| Crystal | System | Theory | Remark | Projectile force F_proj [eV/Å] | Instantaneous distance of the projectile from the nearest ruthenium atom [angstrom] | Projectile depth d below the host's uppermost atom (d < 0 above it) [angstrom] | Projectile KE [eV] |
|---|---|---|---|---|---|---|---|
| clean (0001) surface of ruthenium | one impact of a neutral 25 eV Ar atom, perpendicular impact, aimed 0.77 Å laterally from a surface Ru at the very top and 1.30 Å from a deeper Ru 2.0 Å beneath the top, 0 K slab, at the instant of greatest force on the projectile | r2SCAN molecular dynamics | one trajectory, not a mean | 55.1 | 1.54 | -1.22 | 6.86 |